CsCl-type ScRu, hafnium at the scandium position (HfSc), 1 out of 16 by MACE-MPA-0 (machine-learned potential) → substitution energy -0.9 eV
HfTi5N6 (C2/m) by MACE-MPA-0 (machine-learned potential) → lowest optical phonon at the zone centre (negative if imaginary) 133.5 cm⁻¹